We ran HSE06 (partly with r2SCAN force constants) + T-matrix and Boltzmann transport on Mo on B's site in cubic BAs (space group F-43m) (neutral, 1 unpaired electron) (remark: the same calculation in r2SCAN missed its lab check; leaves out scattering by the defect's spin or reorientation; rough, as its electronic state depends on the k-points) and found that its defect concentration at which κ_latt(300 K) is 10% below its defect-free value is 3.6e+17 per cm³ and its defect concentration at which κ_latt(300 K) is 50% below its defect-free value is 3.9e+18 per cm³.

We ran r2SCAN on a V_As+H defect near the interface of a pseudomorphic In0.5Ga0.5As film on InP(001) (0.8 Å into the In0.5Ga0.5As from interface 1) (remark: one site in one model; one charge is only metastable; the same calculation in HSE06 missed its lab check) and found that its E_t − E_v (+1/0), In0.5Ga0.5As is -0.37 eV, its E_t − E_v (0/-1), In0.5Ga0.5As is 0.58 eV and its E_t − E_v (-1/-2), In0.5Ga0.5As is 0.78 eV.

We ran r2SCAN on an O atom (bonded to 1 In and 2 Ga; 3.49 Å from the defect) at an O vacancy (charge 0; the missing O was bonded to 1 In, 1 Ga and 1 Zn; nearest metals Ga at 1.7 Å, Zn at 1.7 Å, In at 2.9 Å, Ga at 3.1 Å and Ga at 3.2 Å) in amorphous InGaZnO_x (In/Ga/Zn molar ratio 1/2/1) (remark: such values missed their lab check; a learned potential made the glass; includes a lasting rearrangement of the glass; the sign means little, as η is near 1) and found that its ¹⁷O C_Q is -3.97 MHz and its EFG tensor asymmetry is 0.94.

When the reaction SiH2I2* → SiH2I* + I* on Si-terminated CoSi2(111) precovered with 3.6 CO per nm² (1.12 nm² cell) is calculated with rev-vdW-DF2 (remark: not checked against measurements), the energy change of the surface reaction, each species adsorbed on its own is -0.71 eV.

When the aqueous cleavage of the Si-Si bond of SiH2(SiH3)-SiH3 (a cluster model of silicon) by water (6 further explicit waters, in pure water, direct path with no adduct) is calculated with r2SCAN-D4/SMD//B3LYP-D4 (remark: this method missed its lab check; in ωB97M-V/SMD it lies below a neighboring minimum, so is no barrier from that side), the Gibbs free energy of the second transition state (H transfer) relative to the separated reactants at 25 °C is 96.7 kJ/mol.

We ran r2SCAN+rVV10 on polar orthorhombic (Pca21) ZrO2 with Mg on 3.12% of the cation sites and Mo on 3.12% of the cation sites (stress-free, one quasi-random Zr30MgMoO64 cell) and found that its effective coordination number around Mo is 5.9.

We ran HSE06 on a nitrogen dangling bond with two Ga neighbours and one Al neighbour plus an added F atom, near the interface of Si3N4 grown on the polar faces of Al0.25Ga0.75N (1.1 Å into the Al0.25Ga0.75N from interface 2, the N face, (000-1), of Al0.25Ga0.75N against Si3N4) (remark: one site in one model) and found that its net spin magnetic moment in charge state +2 is 0.00 μB, its nearest-neighbor distance of the F atom, to N, charge state +2 is 1.441 Å and its IAO partial charge on F (charge state +2) is -0.23 e.

When the reaction MoO2(acac)2* → MoO2(acac)* + acac* on Mo(110) precovered with 14.3 Zn per nm² (1.75 nm² cell, acac: acetylacetonate) is calculated with r2SCAN+rVV10//rev-vdW-DF2 (remark: the same calculation in rev-vdW-DF2 missed its lab check on clean surfaces' barriers; DFT didn't follow the whole path; it binds differently on the clean surface), the E_TS(covered) − E_TS(clean), both relative to the gas phase is 5.25 eV.

We ran r2SCAN on an In atom (neighbours O at 2.04, 2.09, 2.18, 2.19 and 2.33 Å; nearest metal Zn at 3.15 Å; 2.38 Å from the defect) at an O vacancy (charge +2; the missing O was bonded to 1 In, 1 Ga and 1 Zn; nearest metals Zn at 2.2 Å, In at 2.4 Å, Ga at 2.7 Å, Ga at 3.2 Å and Ga at 3.8 Å) in amorphous In-Ga-Zn oxide (In:Ga:Zn = 1:4:1) (remark: such values missed their lab check, which had only other elements; a learned potential made the glass) and found that its C_Q(¹¹⁵In) is -348 MHz and its EFG tensor asymmetry is 0.80.

We ran HSE06 on r2SCAN geometries on a Ga atom (with a share of the trapped electrons; neighbours O at 1.84, 1.89 and 2.00 Å; nearest metal Ga at 2.47 Å; 1.57 Å from the defect) at an O vacancy (charge 0; the missing O was bonded to 2 Ga; nearest metals Ga at 1.6 Å, Ga at 1.7 Å, Ga at 2.6 Å, In at 3.3 Å and In at 3.5 Å) in amorphous indium-gallium oxide (1:2 In:Ga) (remark: such values missed their lab check; a learned potential made the glass) and found that its nuclear quadrupole coupling constant C_Q of ⁷¹Ga is 32.6 MHz and its EFG tensor asymmetry is 0.56.

We ran r2SCAN on PBEsol geometries on non-crystalline Ni48Al12O40 (melt-quenched, begun with parallel moments) (remark: its elements have begun to separate, so it may depend on the cell's size; this functional tends to overestimate metals' moments; a learned potential made the glass) and found that its mean on-site moment magnitude is 0.41 μB and its largest per-atom magnetic moment in magnitude is 1.36 μB.

We ran r2SCAN ΔSCF on r2SCAN+rVV10 geometries on a C atom (bonded to O and Co, and to O of the surface) of intact adsorbed dicobalt hexacarbonyl tert-butylacetylene on ZrO2(-111) (monoclinic, clean surface) (coverage 0.75 per nm²) (remark: not checked against measurements; at best metastable, as a reacted form is lower) and found that its initial-state part of the C 1s shift (relative to C bonded to O and Co in gaseous CCTBA, a mean over 6 such atoms) is 0.17 eV.

When F on O's site next to interstitial H in α-quartz SiO2 (space group P3221) (net spin 0 μB at charge +2 and 1 μB at charge +1, in a metastable form at charge +1) is calculated with DD-r2SCAN (remark: one charge is never the lowest (negative U); the pair isn't bound at some charges; one vibration describes it poorly; from an extrapolated curve; such values missed their lab check), the Huang–Rhys factor for lattice relaxation after the charge-state change +2 → +1, evaluated in charge state +1 is 120.

When Zn in solid solution in Mo2C (dimolybdenum carbide) (space group Pbcn, orthorhombic) (rich limits set by the pure elements or spontaneous vacancies, ignoring other compounds) is calculated with PBEsol on r2SCAN geometries (remark: not checked against measurements), the Mo-rich equilibrium activation enthalpy of interstitial diffusion, with its most stable site as the zero of energy is 4.17 eV and the C-rich equilibrium activation enthalpy of interstitial diffusion, with its most stable site as the zero of energy is 4.48 eV.

We ran binary-encounter-Bethe (BEB) theory on Hartree-Fock orbitals with an ωB97M-V threshold on gaseous Nb(CF3)Cl4 (name: tetrachloro(trifluoromethyl)niobium) (remark: not checked against measurements) and found that its total electron-impact ionization cross section at 12 eV is 0.0969 Å², its total electron-impact ionization cross section at 15 eV is 1.03 Å², its total electron-impact ionization cross section at 20 eV is 4.79 Å², its total electron-impact ionization cross section at 30 eV is 10.9 Å², its total electron-impact ionization cross section at 50 eV is 16.6 Å² and its total electron-impact ionization cross section at 70 eV is 18.4 Å².

We ran DLPNO-CCSD(T)/CBS//B3LYP-D4 plus ωB97M-V/SMD solvation on the aqueous-phase reaction of F⁻/NH4⁺ with the low-k OSG model cluster Si(OH)F2–CH3 that breaks the Si–C bond (3 further explicit waters, etchant at 1 mol/L, its parts already together, associative path) (remark: this method missed its lab check; the change with temperature is unreliable) and found that its per-bond log10 TST rate (rate in s⁻¹) for 1 M preassociated etchant at T = 80 °C is -12.5.